First-principles data

Pd₂VAl (P4/mmm, no. 123) / r²SCAN / colour CIELAB (L*): 81 / colour CIELAB (a*): -2 / colour CIELAB (b*): 3 / colour CIELAB (C*): 4
Ca₄AuInN₂ (Amm2, no. 38) / r²SCAN / colour CIELAB (L*): 67 / colour CIELAB (a*): 1 / colour CIELAB (b*): -5 / colour CIELAB (C*): 5
HfZrCN (R3m, no. 160) / r²SCAN / colour CIELAB (L*): 58 / colour CIELAB (a*): 24 / colour CIELAB (b*): 11 / colour CIELAB (C*): 26
Cu₃AsSe₂S₂ (Fmm2, no. 42) / r²SCAN / colour CIELAB (L*): 63 / colour CIELAB (a*): 2 / colour CIELAB (b*): -5 / colour CIELAB (C*): 5
Ta₂Fe₃Ge (P6₃/mmc, no. 194) / r²SCAN / colour CIELAB (L*): 78 / colour CIELAB (a*): 0.00 / colour CIELAB (b*): 0.00 / colour CIELAB (C*): 0.00
Ag₂PoSe₃ (C2/c, no. 15) / r²SCAN+rVV10 / colour CIELAB (L*): 84 / colour CIELAB (a*): 0.00 / colour CIELAB (b*): 1 / colour CIELAB (C*): 1
La2RhPtP2 (P-6m2) / r²SCAN / colour CIELAB (L*): 66 / colour CIELAB (a*): 10 / colour CIELAB (b*): -7 / colour CIELAB (C*): 12
Ba₃Zn₃Bi (P6₃/m, no. 176) / r²SCAN / colour CIELAB (L*): 72 / colour CIELAB (a*): 1 / colour CIELAB (b*): -5 / colour CIELAB (C*): 5
ThRuSi₃ (I4mm, no. 107) / r²SCAN / colour CIELAB (L*): 78 / colour CIELAB (a*): 0.00 / colour CIELAB (b*): 2 / colour CIELAB (C*): 2
MgInSn₂ (Cmcm, no. 63) / r²SCAN / colour CIELAB (L*): 90 / colour CIELAB (a*): 0.00 / colour CIELAB (b*): -2 / colour CIELAB (C*): 2
MgCuAgAu (F-43m) / r²SCAN / colour CIELAB (L*): 92 / colour CIELAB (a*): 2 / colour CIELAB (b*): 29 / colour CIELAB (C*): 29
VMnAl (P4/nmm, no. 129) / r²SCAN / colour CIELAB (L*): 78 / colour CIELAB (a*): 1 / colour CIELAB (b*): -2 / colour CIELAB (C*): 2